First-principles data

## C (interstitial) at the C54-TiSi2 (131) twin GB, 2.74 solute atoms per nm², with a the shortest axis and c the longest
r2SCAN meta-GGA results
minimum C-Si distance: 1.85 Å
minimum C-Ti distance: 2.06 Å
Bader-analysis charge state of the carbon solute (negative = electrons gained): -2.73 e
grain boundary expansion relative to the clean boundary, measured along the boundary normal: 0.24 Å